Simulation summary

Task: estimate the HSE06 result for orthorhombic GaIrRuCa2Si in Pmm2 (remark: without LO-TO splitting).
Answer: highest Γ-point phonon frequency 369 cm-1

Task: estimate the r2SCAN result for C11b Al2Fe.
Answer: formation enthalpy -0.3 eV per atom
Measurements on Al2Fe (P-1) find a formation enthalpy of -18.9 kcal/mol (298 K).